Computed values

tetragonal zircon BiVO4, (100) slab, 11.0 Å film; r²SCAN+D3(BJ)-ATM; surface energy per unit area 0.48 J/m²
AgAlO2 in Pna21, S substituting for O (3-fold site), 1 in 16; DFT-HSE06 (remark: doubtful: two programs disagree under PBEsol); substitutional energy 2.52 eV